Calculated properties

Within HSE06 hybrid DFT, Cs₂Na₂Mg₄Sb₃As [I4mm] (remark: doubtful: it includes the strain energy of another functional's geometry) is found to have a ΔE_mix vs. P4mm CsNaMg₂Sb₂ and P4mm CsNaMg₂As₂ of 15.85 meV atom⁻¹.